DFT results

Within r²SCAN, W2ScAgO8 (P2/c) is found to have a volumetric mass density of 7.38 g/cc, an energy above the lowest-energy combination of other phases of 23 meV/atom and a cohesion energy of 6.18 eV/atom.
Ta2MgN3 (P63/mcm) was studied in r²SCAN, where its volumetric mass density equals 11.60 g/cc, its energy above the lowest-energy combination of other phases equals -64 meV/atom, its cohesion energy equals 6.74 eV/atom and its density of states at the Fermi energy equals 0.00 per eV per atom.